Simulation summary

[r²SCAN+rVV10 with HSE06 band edges] P63/mmc Co(0001) on P4/nmm PbClF(001), fit 2 (remark: this method failed a lab check: a barrier's change between two metals on one substrate): electron barrier = 0.745 eV, hole barrier = 3.54 eV
[r²SCAN+rVV10 with HSE06 band edges] P4/nmm LaOBr(001) on Pm-3m Mg3NF3(100): valence offset (film less substrate) = -2.91 eV, conduction offset (film less substrate) = -3.36 eV
[r²SCAN+rVV10 with HSE06 band edges] AgCl(110) on top of perovskite CaSnO3(100), fit 2: valence offset (film less substrate) = 0.986 eV, conduction offset (film less substrate) = -0.863 eV
[r²SCAN+rVV10 with HSE06 band edges] scheelite-structured SrMoO4(112)/Ir(001) interface: electron barrier = 1.64 eV
[a dielectric-dependent hybrid+SOC] NaSbO3/BiAlO3 heterostructure on a (001) La0.5Y0.5AlO3 substrate (remark: this method failed a lab check: barrier for electrons): electron barrier from the first layer into the second = 0.762 eV
[r²SCAN+rVV10] RbI(100) with an orthorhombic BaTiO3(100) overlayer: work of separation = 0.392 J/m², shortest distance across = 2.94 Å, interface dipole = 0.196 eV
[r²SCAN+rVV10] Y3TaO7(010) with a CuCl(100) overlayer: work of separation = 1.05 J/m², shortest distance across = 1.87 Å, interface dipole = 1.31 eV
[r²SCAN+rVV10] SnO2(100) with a rhombohedral Al2O3(01-12) overlayer, fit 2: work of separation = 1.76 J/m², shortest distance across = 1.83 Å, interface dipole = -1.71 eV
[r²SCAN+rVV10] NiTi2Te6 [P-3m1], partner: CaF2(111): work of adhesion to CaF2(111) by r2SCAN+rVV10 = 0.31 J/m², energy of the interface with CaF2(111) by r2SCAN+rVV10 = 0.50 J/m²
[r²SCAN+rVV10 with HSE06 band edges] wurtzite-structured ZnO(10−10)/TiN(001) interface: electron barrier = -0.588 eV
[r²SCAN+rVV10] P63/mmc MoSe2(0001) on P-4m2 Ga2AsP(001) [zincblende (100)]: work of separation = 0.326 J/m², shortest distance across = 2.96 Å, interface dipole = -0.247 eV
[HSE06] wurtzite CdS [No. 186]: complexity factor of the electrons in HSE06 = 1, electron mass in HSE06, in the lightest direction = 0.17 mₑ, electron mass in HSE06, in the heaviest direction = 0.19 mₑ, least vertical distance from the electrons' band to the next, near its edge, in HSE06 = 1.55 eV, assured complexity factor of the electrons in HSE06 = 1, assured density-of-states mass of the electrons in HSE06 = 0.18 mₑ